First-principles data

Within DFT (r2SCAN), AgCu2AsTe4 (I-42m) (ε_biax = +1.6% in the (001) plane) is found to have a lowest zone-centre optic mode frequency (negative when imaginary) of 34.59 1/cm.
HfSe (I41md) (on the lattice of HfS) was studied in DFT-PBEsol, where its lowest zone-centre optic mode frequency (negative when imaginary) equals 129.2 1/cm.
Within hybrid DFT (HSE06), cesium iridium sulfide (CsIrS2) (P-3m1) is found to have a lowest zone-centre optic mode frequency (negative when imaginary) of 55.67 1/cm.
Within DFT-PBEsol, Pt2Mo-type VNi2 (Immm) (+1.6% biaxial strain in the (010) plane, other dimensions held) is found to have a lowest zone-centre optic mode frequency (negative when imaginary) of 185.0 1/cm.
the Zr-Ag-Cu compound Zr2AgCu (P4mm) was studied in hybrid DFT (HSE06), where its lowest zone-centre optic mode frequency (negative when imaginary) equals 123.7 1/cm.
CaCu2SiS4 (I-42m) was studied in PET-OMAD-S (machine-learned potential), where its lowest zone-centre optic mode frequency (negative when imaginary) equals 64.95 1/cm.
Ga5AlN5As (P3m1) was studied in PET-MAD-S 1.6 (machine-learned potential), where its lowest zone-centre optic mode frequency (negative when imaginary) equals 59.58 1/cm.
Within DFT (r2SCAN), the Nb-Au compound NbAu4 (I4/m) is found to have a lowest zone-centre optic mode frequency (negative when imaginary) of 76.98 1/cm.
Within HISS, L21 TiCu2Al (ε_biax = +2% in the (110) plane) is found to have a lowest zone-centre optic mode frequency (negative when imaginary) of 132.8 1/cm.
the Ta-Ir-Cu compound TaIr2Cu (I4/mmm) ((001) in-plane biaxial strain of +1.6%, no out-of-plane cell relaxation) was studied in PET-MAD-S 1.6 (machine-learned potential), where its lowest zone-centre optic mode frequency (negative when imaginary) equals 123.4 1/cm.
cadmium aluminum nitride (CdAl3N) (Pm-3m) was studied in MACE-MPA-0 (machine-learned potential), where its lowest zone-centre optic mode frequency (negative when imaginary) equals 150.0 1/cm.
Within hybrid DFT (HSE06), ordered Sn0.125Si0.875 (Cm) (ε_biax = +1.6% in the (001) plane) is found to have a lowest zone-centre optic mode frequency (negative when imaginary) of 81.88 1/cm.
the Cu-Al compound CuAl (P6/mmm) was studied in DFT (r2SCAN), where its lowest zone-centre optic mode frequency (negative when imaginary) equals 79.49 1/cm.
InAl3Se4 (P63mc) was studied in rVV10, where its lowest zone-centre optic mode frequency (negative when imaginary) equals 12.40 1/cm.
Within DFT (r2SCAN), SrInAs (P3m1) is found to have a lowest zone-centre optic mode frequency (negative when imaginary) of 102.6 1/cm, a κ_l,avg (300 K) of 3.772 W/m·K, a 300 K lattice thermal conductivity (LTC) transverse to the c axis of 4.036 W/m·K, a c-axis lattice thermal conductivity at 300 K of 3.245 W/m·K and a κ_l,avg (300 K, no isotope scattering) of 3.777 W/m·K.
zinc selenide (ZnSe) (P3m1) (at the lattice parameters of ZnS) was studied in DFT-PBEsol, where its lowest zone-centre optic mode frequency (negative when imaginary) equals 18.08 1/cm.
the Fe-Ni-Al compound FeNiAl2 (P4/mmm) was studied in hybrid DFT (HSE06), where its lowest zone-centre optic mode frequency (negative when imaginary) equals 198.7 1/cm.
ordered Sn0.3Si0.7 (I-4m2) (ε_biax = -0.5% in the (001) plane) was studied in SevenNet-0 (machine-learned potential), where its lowest zone-centre optic mode frequency (negative when imaginary) equals 37.33 1/cm.
Within DFT (r2SCAN), Ag4Al (Immm) (at 15 GPa) is found to have a lowest zone-centre optic mode frequency (negative when imaginary) of 73.67 1/cm.
the W-Pd compound WPd3 (I4/mmm) (+2% axial strain in the [110] direction) was studied in DFT-PBEsol, where its lowest zone-centre optic mode frequency (negative when imaginary) equals 111.5 1/cm.
Within r²SCAN+rVV10, TlSrFCl2 (P21/m) is found to have a lowest zone-centre optic mode frequency (negative when imaginary) of 30.15 1/cm.
Within DFT (r2SCAN), ordered Na0.5Li0.5TaS2 (P-3m1) ((0001) in-plane biaxial strain of -1.5%, no out-of-plane cell relaxation) is found to have a lowest zone-centre optic mode frequency (negative when imaginary) of 48.05 1/cm.
Within PET-OMat-S+D3(BJ) (machine-learned potential), β-MoSi2 (P6222) (ε_biax = +2.4% in the (10-10) plane) is found to have a lowest zone-centre optic mode frequency (negative when imaginary) of 181.8 1/cm.
Within DFT-PBEsol, zinc aluminum selenide (ZnAl2Se4) (P-42m) is found to have a lowest zone-centre optic mode frequency (negative when imaginary) of 77.21 1/cm, a κ_l,avg (300 K) of 9.503 W/m·K, a 300 K lattice thermal conductivity (LTC) transverse to the c axis of 10.44 W/m·K, a c-axis lattice thermal conductivity at 300 K of 7.625 W/m·K and a κ_l,avg (300 K, no isotope scattering) of 9.965 W/m·K.